crystal; symmetry; system; method; remark; result
hexagonal LaAg₂Al₃; P6/mmm, No. 191; Zr substitutional on La (Zr_La), 1/9 substitution; r2SCAN+SOC; -; density of states within about 0.4 eV of the Fermi level 0.285 states/eV per atom
Zr3SSe4Te; P3m1; neutral Te vacancy, 36-atom cell, from the pure elements; rVV10; -; formation energy 2.62 eV
Ti3Al; P63/mmc; neutral Al-on-Ti antisite, 24-atom cell, Al-rich; DFT (LDA); doubtful: it includes the strain energy of another functional's geometry; formation energy -0.54 eV
triclinic CsInBr₃; P-1, No. 2; -; DFT-PBEsol; -; theoretical smallest direct gap 2.727 eV